crystal	space group	method	remark	result
LiCa4Ga3N6	Im-3m, cubic	DFT (LDA)	-	lowest optical phonon at the zone centre (negative if imaginary) -141.3 cm⁻¹
Sc2AuAl3	R-3m, rhombohedral	DFT-PBEsol	without LO-TO splitting	highest zone-center phonon frequency 452 cm⁻¹
ScGaF6	Fm-3m, cubic	DFT-PBEsol	doubtful	hole mass (harmonic mean over directions) 3.031 m_e
CrCu5	Cmmm	DFT-PBEsol	doubtful: it relaxed to a cell whose proportions differ from the given one's by over 8%	volume 12 Å³ per atom